DFT results

amorphous InGaO_x (In/Ga = 2/1), O atom (bonded to 2 In and 1 Ga; 3.75 Å from the defect) at interstitial H (charge +1; as a hydroxyl; nearest metals Ga at 2.2 Å, Ga at 2.5 Å, In at 2.7 Å, In at 2.8 Å and Ga at 2.8 Å) | HSE06 on r2SCAN geometries (remark: such values missed their lab check; a learned potential made the glass) | ¹⁷O quadrupole coupling C_Q (eQV_zz/h): 5.33 MHz
amorphous In-Ga-Zn oxide (In:Ga:Zn = 2:3:1), O atom (bonded to 2 In and 1 Ga; 3.50 Å from the defect) at interstitial H (charge +1; as a hydroxyl; nearest metals Ga at 2.6 Å, Ga at 2.6 Å, In at 2.7 Å, Zn at 2.8 Å and Ga at 2.8 Å) | LAK on r2SCAN geometries (remark: such values missed their lab check; a learned potential made the glass; includes a lasting rearrangement of the glass) | ¹⁷O quadrupole coupling C_Q (eQV_zz/h): 5.32 MHz
amorphous In-Zn oxide (In:Zn = 1:2), O atom (bonded to 4 Zn; 3.07 Å from the defect) at interstitial H (charge +1; as a hydroxyl; nearest metals Zn at 2.4 Å, Zn at 2.5 Å, In at 2.7 Å, In at 2.7 Å and Zn at 3.0 Å) | LAK on r2SCAN geometries (remark: such values missed their lab check; a learned potential made the glass) | ¹⁷O quadrupole coupling C_Q (eQV_zz/h): -2.68 MHz
amorphous InGaO_x (In/Ga = 1/2), O atom (bonded to 1 In and 3 Ga at 1.94 to 2.23 Å), defect-free, quenched sample 3 | LAK on r2SCAN geometries (remark: such values missed their lab check; a learned potential made the glass) | ¹⁷O quadrupole coupling C_Q (eQV_zz/h): 1.41 MHz
amorphous Ga-Zn oxide (Ga:Zn = 5:1), O atom (bonded to 3 Ga; 2.78 Å from the defect) at an O vacancy holding one H (charge +1; as H on metal; the missing O was bonded to 3 Ga; nearest metals Ga at 1.7 Å, Ga at 1.8 Å, Ga at 2.6 Å, Ga at 3.3 Å and Ga at 3.4 Å) | LAK on r2SCAN geometries (remark: such values missed their lab check; a learned potential made the glass; includes a lasting rearrangement of the glass) | ¹⁷O quadrupole coupling C_Q (eQV_zz/h): 5.58 MHz
amorphous GaZnO_x (Ga/Zn = 1/5), O atom (bonded to 3 Zn at 1.87 to 1.93 Å), defect-free, quenched sample 5 | r2SCAN with semicore states (remark: such values missed their lab check; a learned potential made the glass) | ¹⁷O quadrupole coupling C_Q (eQV_zz/h): 2.78 MHz
amorphous InZnO_x (In/Zn = 2/1), O atom (bonded to 3 In and 1 Zn at 1.93 to 2.31 Å), defect-free, quenched sample 8 | r2SCAN with semicore states (remark: such values missed their lab check; a learned potential made the glass) | ¹⁷O quadrupole coupling C_Q (eQV_zz/h): -1.57 MHz
amorphous In-Ga-Zn-O (In:Ga:Zn = 1:3:6), O atom (bonded to 1 Ga and 2 Zn at 1.82 to 2.03 Å), defect-free, quenched sample 8 | r2SCAN with semicore states (remark: such values missed their lab check; a learned potential made the glass) | ¹⁷O quadrupole coupling C_Q (eQV_zz/h): -4.54 MHz
amorphous InGaZnO4 (cooled at 3 K/ps), O atom (bonded to 1 In, 1 Ga and 1 Zn; 3.29 Å from the defect) at an O vacancy (charge 0; the missing O was bonded to 1 In, 1 Ga and 1 Zn; nearest metals Ga at 1.6 Å, Zn at 1.6 Å, In at 1.9 Å, Ga at 3.5 Å and Ga at 3.6 Å) | LAK on r2SCAN geometries (remark: such values missed their lab check; a learned potential made the glass) | ¹⁷O quadrupole coupling C_Q (eQV_zz/h): 4.72 MHz
amorphous InGaO_x (In/Ga = 1/5), O atom (bonded to 3 Ga; 2.68 Å from the defect) at an O vacancy (charge +2; the missing O was bonded to 3 Ga; nearest metals Ga at 2.0 Å, Ga at 2.0 Å, Ga at 2.3 Å, Ga at 2.8 Å and Ga at 3.0 Å) | HSE06 on r2SCAN geometries (remark: such values missed their lab check; a learned potential made the glass) | ¹⁷O quadrupole coupling C_Q (eQV_zz/h): 6.40 MHz
amorphous In-Ga-Zn oxide (In:Ga:Zn = 5:1:3), O atom (bonded to 3 In and 1 Ga; 3.45 Å from the defect) at an O vacancy holding one H (charge +1; as H on metal; the missing O was bonded to 2 In and 2 Zn; nearest metals In at 1.9 Å, Zn at 2.0 Å, Zn at 2.4 Å, In at 2.6 Å and Ga at 3.5 Å) | LAK on r2SCAN geometries (remark: such values missed their lab check; a learned potential made the glass) | ¹⁷O quadrupole coupling C_Q (eQV_zz/h): -2.89 MHz
amorphous In-Ga-Zn oxide (In:Ga:Zn = 1:2:1), O atom (bonded to 3 Ga; 2.92 Å from the defect) at an O vacancy with one H 3.3 Å away (charge -1; as H on metal; the missing O was bonded to 2 Ga and 1 Zn; the metals nearest to the vacant site are In at 1.5 Å, Ga at 1.8 Å, Zn at 2.1 Å, In at 3.2 Å and Ga at 3.3 Å) | r²SCAN (remark: such values missed their lab check; a learned potential made the glass; metals trap two of the electrons, and in HSE06 such forms are almost never as stable as charge +1) | ¹⁷O quadrupole coupling C_Q (eQV_zz/h): 6.27 MHz | quadrupole asymmetry parameter η: 0.34
amorphous GaZnO_x (Ga/Zn = 1/2), O atom (neighbours Ga at 1.88 Å (which has 5 O), Zn at 1.97 Å (4 O), Zn at 1.98 Å (3 O), Zn at 1.98 Å (3 O); 2.61 Å from the defect) at an O vacancy (charge 0; the missing O was bonded to 1 Ga and 2 Zn; nearest metals Ga at 1.5 Å, Zn at 1.5 Å, Zn at 2.1 Å, Ga at 3.2 Å and Zn at 3.4 Å) | LAK on r2SCAN geometries (remark: such values missed their lab check; a learned potential made the glass) | ¹⁷O quadrupole coupling C_Q (eQV_zz/h): 2.94 MHz | quadrupole asymmetry parameter η: 0.46
amorphous In-Ga-Zn-O (In:Ga:Zn = 3:2:1), O atom (bonded to 2 In and 2 Ga; 3.94 Å from the defect) at an O vacancy (charge +2; the missing O was bonded to 1 In and 2 Ga; nearest metals In at 1.9 Å, Ga at 2.2 Å, Ga at 2.7 Å, Ga at 3.4 Å and Ga at 3.5 Å) | LAK on r2SCAN geometries (remark: such values missed their lab check; a learned potential made the glass; includes a lasting rearrangement of the glass) | ¹⁷O quadrupole coupling C_Q (eQV_zz/h): 3.05 MHz
amorphous InZnO_x (In/Zn = 1/3), O atom (bonded to 1 In and 3 Zn; 3.07 Å from the defect) at an O vacancy (charge 0; the missing O was bonded to 1 In and 3 Zn; nearest metals Zn at 1.8 Å, Zn at 1.9 Å, In at 2.2 Å, Zn at 2.8 Å and Zn at 3.4 Å) | HSE06 on r2SCAN geometries (remark: such values missed their lab check; a learned potential made the glass) | ¹⁷O quadrupole coupling C_Q (eQV_zz/h): 2.89 MHz
amorphous GaZnO_x (Ga/Zn = 1/1), O atom (bonded to 2 Ga and 1 Zn; 2.72 Å from the defect) at an O vacancy holding two H (charge 0; as two H on metals; the missing O was bonded to 2 Ga and 1 Zn; nearest metals Ga at 1.7 Å, Ga at 2.0 Å, Zn at 2.4 Å, Zn at 3.0 Å and Zn at 3.3 Å) | r²SCAN (remark: such values missed their lab check; a learned potential made the glass) | ¹⁷O quadrupole coupling C_Q (eQV_zz/h): 4.53 MHz | quadrupole asymmetry parameter η: 0.49
amorphous In-Ga-Zn-O (In:Ga:Zn = 2:1:3), O atom (bonded to 4 Zn; 2.44 Å from the defect) at interstitial H (charge -1; as H on metal; nearest metals Zn at 1.6 Å, Zn at 1.7 Å, Zn at 2.8 Å, Zn at 2.8 Å and Ga at 3.0 Å) | HSE06 on r2SCAN geometries (remark: such values missed their lab check; a learned potential made the glass; usually not the lowest form at this charge) | ¹⁷O quadrupole coupling C_Q (eQV_zz/h): -2.73 MHz
amorphous GaZnO_x (Ga/Zn = 2/1), O atom (bonded to 3 Ga; 2.63 Å from the defect) at an O vacancy with one H 3.6 Å away (charge -1; as H on metal; the missing O was bonded to 2 Ga and 1 Zn; the metals nearest to the vacant site are Ga at 1.5 Å, Ga at 1.6 Å, Zn at 2.1 Å, Ga at 3.2 Å and Ga at 3.2 Å) | r²SCAN (remark: such values missed their lab check; a learned potential made the glass; metals trap two of the electrons; includes a lasting rearrangement of the glass) | ¹⁷O quadrupole coupling C_Q (eQV_zz/h): 4.85 MHz | quadrupole asymmetry parameter η: 0.59
amorphous In-Ga-Zn-O (In:Ga:Zn = 10:1:1), O atom (bonded to 3 In and 1 Zn; 3.13 Å from the defect) at an O vacancy (charge +2; the missing O was bonded to 4 In; nearest metals In at 2.0 Å, In at 2.2 Å, In at 2.3 Å, In at 2.3 Å and Ga at 3.4 Å) | HSE06 on r2SCAN geometries (remark: such values missed their lab check; a learned potential made the glass) | ¹⁷O quadrupole coupling C_Q (eQV_zz/h): -1.58 MHz
amorphous InZnO_x (In/Zn = 1/1), O atom (bonded to 3 In and 1 Zn at 2.00 to 2.25 Å), defect-free, quenched sample 5 | LAK on r2SCAN geometries (remark: such values missed their lab check; a learned potential made the glass) | ¹⁷O quadrupole coupling C_Q (eQV_zz/h): -2.45 MHz
amorphous In-Ga-Zn-O (In:Ga:Zn = 4:1:1), O atom (bonded to 2 In, 1 Ga and 1 Zn; 3.18 Å from the defect) at interstitial H (charge -1; as a hydroxyl; nearest metals In at 2.6 Å, In at 2.6 Å, In at 2.7 Å, Ga at 3.1 Å and In at 3.1 Å) | HSE06 on r2SCAN geometries (remark: such values missed their lab check; a learned potential made the glass; metals trap two of the electrons, and in HSE06 such forms are almost never as stable as charge +1; includes a lasting rearrangement of the glass; the sign means little, as η is near 1) | ¹⁷O quadrupole coupling C_Q (eQV_zz/h): 2.28 MHz
amorphous In-Ga-Zn-O (In:Ga:Zn = 1:4:1), O atom (bonded to 3 Ga; 3.97 Å from the defect) at interstitial H (charge -1; as H on metal; nearest metals Ga at 1.6 Å, Ga at 1.8 Å, Zn at 2.8 Å, Ga at 3.1 Å and In at 3.2 Å) | LAK on r2SCAN geometries (remark: such values missed their lab check; a learned potential made the glass; usually not the lowest form at this charge) | ¹⁷O quadrupole coupling C_Q (eQV_zz/h): 5.92 MHz
amorphous In-Ga-Zn-O (In:Ga:Zn = 3:1:1), O atom (bonded to 3 In and 1 Zn; 3.12 Å from the defect) at an O vacancy with one H 2.7 Å away (charge -1; as H on metal; the missing O was bonded to 4 In; the metals nearest to the vacant site are In at 1.9 Å, In at 2.3 Å, In at 2.6 Å, In at 2.7 Å and In at 2.8 Å) | LAK on r2SCAN geometries (remark: such values missed their lab check; a learned potential made the glass; it may ionize in a larger cell; metals trap two of the electrons, and in HSE06 such forms are almost never as stable as charge +1) | ¹⁷O quadrupole coupling C_Q (eQV_zz/h): -2.62 MHz
amorphous InZnO_x (In/Zn = 5/1), O atom (bonded to 3 In and 1 Zn; 2.61 Å from the defect) at an O vacancy (charge +2; the missing O was bonded to 2 In and 1 Zn; nearest metals Zn at 2.1 Å, In at 2.5 Å, In at 2.5 Å, Zn at 2.6 Å and In at 3.4 Å) | r²SCAN (remark: such values missed their lab check; a learned potential made the glass) | ¹⁷O quadrupole coupling C_Q (eQV_zz/h): 1.89 MHz | quadrupole asymmetry parameter η: 0.40